{"compound": "In4Cu4BiSb3", "space_group": "P-43m", "method": "GGA-PBEsol", "remark": "without LO-TO splitting", "highest-frequency Γ mode without LO–TO splitting [cm^-1]": 157}